First-principles data

Within DD-r2SCANH with spin-orbit coupling, Cs2LiVS4 [Fddd] is found to have an excess of the least direct gap over the band gap by DD-r2SCANH of 0.00 eV.

Within DD-r2SCANH with spin-orbit coupling, Na3AlSb2 [Ibam, No. 72] is found to have an excess of the least direct gap over the band gap by DD-r2SCANH of 0.38 eV.

CdInPS [Pmn21, No. 31] was studied in DD-r2SCANH with spin-orbit coupling, where its excess of the least direct gap over the band gap by DD-r2SCANH equals 0.00 eV.

Na2LiNbO4 [P2/c, No. 13] was studied in DD-r2SCANH with spin-orbit coupling, where its excess of the least direct gap over the band gap by DD-r2SCANH equals 0.08 eV.

Within DD-r2SCANH with spin-orbit coupling, Ta2NbN3S3 [P-1, No. 2] is found to have an excess of the least direct gap over the band gap by DD-r2SCANH of 0.00 eV.

Within DD-r2SCANH with spin-orbit coupling, Bi4Re2O13 [Pc, No. 7] is found to have an excess of the least direct gap over the band gap by DD-r2SCANH of 0.03 eV.

rubidium beryllium fluoroborate [R-3c, No. 167] was studied in DD-r2SCANH with spin-orbit coupling, where its excess of the least direct gap over the band gap by DD-r2SCANH equals 0.00 eV.

Cs2CaSiO4 [Pnma, No. 62] was studied in DD-r2SCANH with spin-orbit coupling, where its excess of the least direct gap over the band gap by DD-r2SCANH equals 0.00 eV.

Within DD-r2SCANH with spin-orbit coupling, SrSnN2 [I-42d, No. 122] is found to have an excess of the least direct gap over the band gap by DD-r2SCANH of 0.00 eV.

Within DD-r2SCANH with spin-orbit coupling, Zn2P3Cl [C2/c, No. 15] is found to have an excess of the least direct gap over the band gap by DD-r2SCANH of 0.25 eV.

potassium trichloride [Pa-3, No. 205] was studied in DD-r2SCANH, where its excess of the least direct gap over the band gap by DD-r2SCANH equals 0.03 eV.

Within DD-r2SCANH with spin-orbit coupling, Rb2(NO2)Br [Amm2] is found to have an excess of the least direct gap over the band gap by DD-r2SCANH of 0.09 eV.

Within DD-r2SCANH with spin-orbit coupling, potassium tribromide [Pbca, No. 61] is found to have an excess of the least direct gap over the band gap by DD-r2SCANH of 0.07 eV.

Within DD-r2SCANH with spin-orbit coupling, lanthanum oxyselenide [I4/mmm, No. 139] is found to have an excess of the least direct gap over the band gap by DD-r2SCANH of 0.10 eV.

Within DD-r2SCANH with spin-orbit coupling, Ag2MgI4 [I-42m, No. 121] is found to have an excess of the least direct gap over the band gap by DD-r2SCANH of 0.00 eV.

Within DD-r2SCANH with spin-orbit coupling, HgCdGeTe4 [I-4] is found to have an excess of the least direct gap over the band gap by DD-r2SCANH of 0.00 eV.

Li5NCl2 [R-3m] was studied in DD-r2SCANH, where its excess of the least direct gap over the band gap by DD-r2SCANH equals 0.18 eV.

Within DD-r2SCANH with spin-orbit coupling, Cs4MoO5 [C2, No. 5] is found to have an excess of the least direct gap over the band gap by DD-r2SCANH of 0.12 eV.

Within DD-r2SCANH with spin-orbit coupling, BST 50/50 [Cm, No. 8] is found to have an excess of the least direct gap over the band gap by DD-r2SCANH of 0.26 eV.

Within DD-r2SCANH with spin-orbit coupling, elpasolite caesium silver bismuth chloride is found to have an excess of the least direct gap over the band gap by DD-r2SCANH of 0.50 eV.

Within DD-r2SCANH with spin-orbit coupling, CsNbMoO6 [Cc, No. 9] is found to have an excess of the least direct gap over the band gap by DD-r2SCANH of 0.11 eV.

CsInO2 [I-42d, No. 122] was studied in DD-r2SCANH with spin-orbit coupling, where its excess of the least direct gap over the band gap by DD-r2SCANH equals 0.00 eV.

TeO2 [P3121] was studied in DD-r2SCANH with spin-orbit coupling, where its excess of the least direct gap over the band gap by DD-r2SCANH equals 0.15 eV.

Within DD-r2SCANH with spin-orbit coupling, RbLiCu2Cl4 [I222, No. 23] is found to have an excess of the least direct gap over the band gap by DD-r2SCANH of 1.01 eV.